crystal & space group & system & method & remark & result \\
\hline
rocksalt SnTe & - & +1% biaxial strain in the (110) plane & PBE+SOC & - & strain energy 1.447 meV per atom; ⟨σ$_∥$⟩ (tension positive) 0.695 GPa \\
Fe$_5$Ni$_2$ & C2/m & -2.4% biaxial strain in the (001) plane & EAM (force field) & - & strain energy 15.22 meV per atom; ⟨σ$_∥$⟩ (tension positive) -9.504 GPa \\
CsSnIBr2 & P4/mmm & +2% uniaxial strain along [110], other dimensions held & PBEsol & - & strain energy 1.636 meV per atom; σ (uniaxial, tension positive) 0.673 GPa \\
CoPtNi$_3$Al$_3$ & Pm & +4.5% shear strain between [001] and [010] & SevenNet-0 (machine-learned potential) & - & strain energy 5.607 meV per atom; shear stress 3.268 GPa \\
rocksalt AgCl & Fm-3m & +0.5% biaxial strain in the (001) plane & PET-MAD-S 1.6 (machine-learned potential) & - & strain energy 0.208 meV per atom; ⟨σ$_∥$⟩ (tension positive) 0.301 GPa \\
rocksalt BaTe & - & -3% uniaxial strain along [111] & PBE+D3(BJ) & - & strain energy 3.349 meV per atom; σ (uniaxial, tension positive) -0.787 GPa \\
Bi$_2$VAsO$_8$ & I-4 & +1.6% biaxial strain in the (110) plane & PBE & - & strain energy 3.309 meV per atom; ⟨σ$_∥$⟩ (tension positive) 2.470 GPa \\
PtNi$_3$Si$_4$ & Pm & +3.38% shear strain between [100] and [010] & SevenNet-l3i5 (machine-learned potential) & - & strain energy 3.488 meV per atom; shear stress 2.550 GPa \\
Rb$_2$CdHfSe$_4$ & P-6m2 & +1.5% biaxial strain in the (0001) plane, other dimensions held & PET-OMAD-S (machine-learned potential) & - & strain energy 3.667 meV per atom; ⟨σ$_∥$⟩ (tension positive) 1.164 GPa \\
Ga5AlN6 & Cm & +3% biaxial strain in the (001) plane, other dimensions held & PET-OMAD-S+D3(BJ) (machine-learned potential) & - & strain energy 26.03 meV per atom; ⟨σ$_∥$⟩ (tension positive) 11.77 GPa \\
BaSrZr$_2$O$_6$ & Amm2 & +2.4% uniaxial strain along [001], other dimensions held & r²SCAN & - & strain energy 6.441 meV per atom; σ (uniaxial, tension positive) 5.685 GPa \\
CdZnSeTe & P3m1 & +1.6% uniaxial strain along [11-20] & Stillinger-Weber (force field) & - & strain energy 1.329 meV per atom; σ (uniaxial, tension positive) 0.970 GPa \\
BaPbTiSnO6 & P42/mmc & -2.4% uniaxial strain along [001] & CHGNet 0.3.0 (machine-learned potential) & - & strain energy 4.235 meV per atom; σ (uniaxial, tension positive) -4.398 GPa \\
tetragonal HfO$_2$ & - & +1.6% biaxial strain in the (001) plane & SevenNet-l3i5 (machine-learned potential) & - & strain energy 10.03 meV per atom; ⟨σ$_∥$⟩ (tension positive) 8.787 GPa \\
AuCu$_2$AsSe$_3$S & Cm & +1.5% uniaxial strain along [001] & PET-OMAD-S (machine-learned potential) & - & strain energy 0.417 meV per atom; σ (uniaxial, tension positive) 0.404 GPa \\
kesterite-type Cu$_2$ZnSnS$_4$ & - & -1% biaxial strain in the (001) plane & PBEsol & - & strain energy 1.144 meV per atom; ⟨σ$_∥$⟩ (tension positive) -0.870 GPa \\
Pd$_3$Rh$_3$SbBi$_5$ & Cm & +1.2% uniaxial strain along [010] & MACE-MPA-0 (machine-learned potential) & - & strain energy 0.659 meV per atom; σ (uniaxial, tension positive) 0.819 GPa \\
CeOTe & P3m1 & +0.8% biaxial strain in the (11-20) plane & PET-OMat-S (machine-learned potential) & - & strain energy 0.415 meV per atom; ⟨σ$_∥$⟩ (tension positive) 0.339 GPa \\
HfMo$_2$Cr & P2/m & +2.25% shear strain between [010] and [100] & SevenNet-0 (machine-learned potential) & doubtful: it relaxed to a cell whose proportions differ from the given one's by over 8% & strain energy 0.816 meV per atom; shear stress 0.710 GPa \\
ZrTiO$_4$ & I-4m2 & +2% biaxial strain in the (001) plane & rigid-ion Morse (force field) & - & strain energy 12.60 meV per atom; ⟨σ$_∥$⟩ (tension positive) 7.625 GPa \\
Ga$_4$Al$_3$P$_7$ & R3m & +1% biaxial strain in the (0001) plane & PBE & - & strain energy 2.212 meV per atom; ⟨σ$_∥$⟩ (tension positive) 1.808 GPa \\
Ga$_2$Al$_3$NP$_4$ & Cm & -1.5% biaxial strain in the (100) plane & PET-OMAD-S (machine-learned potential) & - & strain energy 4.721 meV per atom; ⟨σ$_∥$⟩ (tension positive) -2.801 GPa \\
PbSnF$_4$ & C222$_1$ & +2% biaxial strain in the (010) plane & PET-OMAD-S (machine-learned potential) & - & strain energy 3.529 meV per atom; ⟨σ$_∥$⟩ (tension positive) 1.532 GPa \\
ZrGeSi & C2/c & -1.2% uniaxial strain along [001] & PET-OMat-S (machine-learned potential) & - & strain energy 1.831 meV per atom; σ (uniaxial, tension positive) -2.730 GPa \\